First-principles data

Q: What does DFT-PBE give for Ni3Tm2B6 (Cmmm, #65)?
A: The formation enthalpy is -0.59 eV per atom.

Task: estimate the DFT (LDA) result for Ge2SSe (Pmn21) (remark: doubtful: it includes the strain energy of another functional's geometry).
Answer: formation enthalpy -0.32 eV per atom

Task: estimate the DFT-PBE result for Pb2ZnCuO6 (R3, #146).
Answer: formation enthalpy -0.84 eV per atom

Task: estimate the DFT-PBE result for Al3InN4 (P3m1, #156).
Answer: formation enthalpy -0.91 eV per atom

Task: estimate the DFT-PBE result for Ca4AlGa3Si4H4 (P3m1) (remark: doubtful: it includes the strain energy of another functional's geometry).
Answer: formation enthalpy -0.38 eV per atom

Q: What does rSCAN give for a 2D form of InSbSTe2?
A: The formation enthalpy is -0.23 eV per atom.

Q: What does PBE+D3 give for Al2AsSb (P3m1, #156)?
A: The formation enthalpy is -0.28 eV per atom.

Q: What does DFT-PBE give for Hf4C3N (Cmmm, #65) (remark: doubtful: it includes the strain energy of another functional's geometry)?
A: The formation enthalpy is -1.28 eV per atom.

Task: estimate the TPSS result for Ga2InSbAs2 (P3m1, #156) (remark: doubtful: it includes the strain energy of another functional's geometry).
Answer: formation enthalpy -0.18 eV per atom

Task: estimate the DFT-PBE result for SiGe9 (Imm2).
Answer: formation enthalpy 0.01 eV per atom

Q: What does r²SCAN+rVV10 give for Sn2InAu (P-6m2, #187) (remark: doubtful: it includes the strain energy of another functional's geometry)?
A: The formation enthalpy is -0.04 eV per atom.

Q: What does DFT (LDA) give for Zr2SSe3 (P-3m1, #164) (P-3m1-type order, 25% pairs of dissimilar atoms) (remark: doubtful: it includes the strain energy of another functional's geometry)?
A: The formation enthalpy is -1.43 eV per atom.

Q: What does rev-vdW-DF2 give for GaInNSb (Pmm2, #25)?
A: The formation enthalpy is 0.09 eV per atom.

Task: estimate the revTPSS result for ZrHfSi3Ge (Cm, #8) (remark: doubtful: it includes the strain energy of another functional's geometry).
Answer: formation enthalpy -0.72 eV per atom

Q: What does PET-MAD-S 1.6+D3(BJ) (machine-learned potential) give for AlGaAsSb (R3m, #160)?
A: The formation enthalpy is -0.36 eV per atom.

Q: What does MACE-MPA-0 (machine-learned potential) give for SnBaTe2 (R-3m, #166)?
A: The formation enthalpy is -1.00 eV per atom.